Computed values

r2SCAN meta-GGA gives ordered Mg0.5Zn0.5O [P3m1, No. 156] (+2% (0001) biaxial strain) an energy relative to the unstrained cell of 5.655 meV/atom and a mean in-plane stress, positive in tension of 3.660 GPa. rigid-ion Morse (force field) gives ordered MnZr0.5Ti0.5O3 [R3, No. 146] (-1.5% (0001) biaxial strain) an energy relative to the unstrained cell of 5.756 meV/atom and a mean in-plane stress, positive in tension of -5.197 GPa.